Formula; Space group; System; Method; Remark; Result
hexagonal ordered Ba1.5Ca1.5SrTa2O9; P-6, no. 174; -; r2SCAN; -; ΔEf -3.2 eV atom⁻¹
monoclinic SrCs2Ge2Se2S2; C2/m, no. 12; -; r2SCAN; -; mean distance between the germanium site and the 3 closest atoms 2.541 angstrom
triclinic AlInCu2OSe3; P1, no. 1; -; r2SCAN; -; "D_calc 5.464 g/cm3; average nearest-neighbour interatomic distance 2.150 angstrom; lattice parameter a 5.431 angstrom; unit-cell parameter b 5.437 angstrom; lattice constant c 6.575 angstrom; mean distance between the oxygen site and the 4 closest atoms 2.051 angstrom"
orthorhombic SnSrSSe; Pmm2, no. 25; -; PBEsol; -; Debye temperature derived from elastic moduli 235.2 K
hexagonal NiAlP; P-6m2, no. 187; -; PBEsol; -; mean atomic volume 13 A^3/atom
orthorhombic YLa3S4; Cmmm, no. 65; -; LDA; -; mean atomic volume 23 A^3/atom
tetragonal SnTi2; I4/mmm, no. 139; -; optB88-vdW; -; lowest optical phonon frequency at Γ (imaginary shown as negative) 184.0 cm^-1
orthorhombic InZn5V2; C222, no. 21; -; PBEsol; without LO-TO splitting; highest phonon wavenumber at q = 0 (without LO–TO splitting) 245 cm^-1
Ti2WMoS2Se6; Pmm2; +1% biaxial strain in the (010) plane; HSE06+D3(BJ); -; theoretical band gap Eg 0.0 eV
rhombohedral ordered Mg0.5Hg0.25Zn0.25Se; R3m, no. 160; -; r2SCAN+D3(BJ); -; theoretical smallest valence-to-conduction band gap at the same k-point 1.050 eV
tetragonal Al8NP7; P-4m2, no. 115; -; PET-MAD-S 1.6 (machine-learned potential); without LO-TO splitting; highest phonon wavenumber at q = 0 (without LO–TO splitting) 536 cm^-1
CuAgAl2O4; P-6m2; 1 + 1 superlattice; PET-OMat-S (machine-learned potential); -; bulk modulus B0 156 GPa
Li2PbGeS4; I-42m; -; HSE06; -; theoretical smallest valence-to-conduction band gap at the same k-point 3.092 eV
tetragonal AlAuNb; I4mm, no. 107; -; PBEsol; -; bulk modulus B0 170 GPa
orthorhombic caesium peroxide; Cmce, no. 64; [010] axis strained uniaxially by +1.5%; PBEsol; -; static relative permittivity 10
monoclinic ordered Mo0.25W0.75C; Cm, no. 8; -; r2SCAN; -; ΔEf 0.3 eV atom⁻¹
tetragonal AlPtTa; I4mm, no. 107; -; PBEsol; -; Debye temperature derived from elastic moduli 332.9 K
orthorhombic Ta2TiB4; Immm, no. 71; -; HSEsol; -; theoretical band gap Eg 0.0 eV
trigonal Zn3SnSe3Te; P3m1, no. 156; -; r2SCAN; -; electron effective mass m* 0.85 m_e
tetragonal TlRb3Cl4; I4/mmm, no. 139; -; r2SCAN; -; "lattice parameter a 6.563 angstrom; lattice constant c 13.12 angstrom; D_calc 3.540 g/cm3; average nearest-neighbour interatomic distance 3.264 angstrom; shortest Tl nearest-neighbour distance 3.234 angstrom; maximum distance from Tl to its first-shell neighbors 3.281 angstrom"
cubic Sn3Rh4Nb4Sb; P-43m, no. 215; (111) biaxial strain, ε = -0.5%; PBEsol; without LO-TO splitting; highest phonon wavenumber at q = 0 (without LO–TO splitting) 230 cm^-1
cubic AgLuFr2Br6; Fm-3m, no. 225; +1.5% [110] uniaxial strain, lateral dimensions fixed; r2SCAN+D3(BJ)-ATM; -; "strain energy 0.948 meV atom⁻¹; stress along the uniaxial loading direction (positive for tension) 0.571 GPa"
MgCaTe2; P4/mmm; -; PBEsol; -; "stiffness matrix element C33 94.97 GPa; stiffness matrix element C44 21.05 GPa; ν (Hill average) 0.244; longitudinal wave velocity of the polycrystalline aggregate 4.177 km s⁻¹; S-wave velocity of the polycrystalline material 2.431 km s⁻¹; Debye temperature derived from elastic moduli 262.4 K"
trigonal ordered PbGe0.5Sn0.5; P3m1, no. 156; -2.4% (0001) biaxial strain, out-of-plane dimension fixed; HSE03; -; "electronic density of states near the Fermi level (within about 0.2 eV) 0.120 states/eV per atom; strain energy 12.05 meV atom⁻¹; half-trace of the in-plane stress tensor (compression negative) -2.431 GPa"